First-principles data

When the (10-10) surface of Mg3Ru2PtSn3 [P-62m] (6.5 Å film) is calculated with BEEF-vdW, the workfunction is 4.47 eV.

We ran r²SCAN on the (110) facet of tetragonal Ti₄VGa₅ intermetallic [P4/mmm] (7.7 Å thick film) and found that its workfunction is 4.12 eV.

When the (110) facet of tetragonal Ti₅Co₄Cu intermetallic [P4/mmm] (8.3 Å thick film) is calculated with LDA, the workfunction is 3.88 eV.

We ran PBEsol on the (0001) facet of hexagonal GdCd₃ intermetallic [P6₃/mmc] (7.4 Å thick film) and found that its workfunction is 3.70 eV.

We ran rVV10 on a 2D form of monoclinic platinum indium fluoride PtInF₆ [C2/m] (1L) and found that its workfunction is 6.60 eV.

We ran PBEsol on the (001) facet of tetragonal molybdenum aluminum sulfide Mo₄AlS₈ [I-4m2] (4.8 Å thick film) and found that its workfunction is 4.81 eV.

When the (110) facet of tetragonal Ta₂WMn intermetallic [P4/mmm] (11.0 Å thick film) is calculated with PBEsol, the workfunction is 4.77 eV.

When the (010) facet of monoclinic Ru₃Pt₂Ag intermetallic [Cm] (5.4 Å thick film) is calculated with PBEsol, the workfunction is 4.98 eV.

When the (10-10) facet of hexagonal ThPtAl intermetallic [P-62m] (18.7 Å thick film) is calculated with HSE06, the workfunction is 3.01 eV.

We ran HSE06 on the (110) surface of LaRhP [I41md] (5.8 Å film) and found that its workfunction is 3.31 eV.

We ran PBEsol on the (110) facet of triclinic copper tungstate (10.3 Å thick film) (remark: not the ground state; doubtful) and found that its workfunction is 6.45 eV.

When the (110) facet of orthorhombic VCr₃ intermetallic [Cmcm] (9.3 Å thick film) is calculated with SOGGA, the workfunction is 3.97 eV.

We ran HSE06 on the (110) surface of SnTe3 [P4/nmm] (9.3 Å film) (remark: doubtful) and found that its workfunction is 4.36 eV.

When the (10-10) facet of hexagonal dizirconium silicide [P-62m] (19.0 Å thick film) is calculated with AM05, the workfunction is 2.96 eV.

We ran r²SCAN+rVV10 on the (010) facet of monoclinic CoPt₂Ni₃ intermetallic [Cm] (3.9 Å thick film) and found that its workfunction is 4.72 eV.

When the (001) surface of RuAl2 [Fddd] (6.6 Å film) is calculated with TASK, the workfunction is 4.13 eV.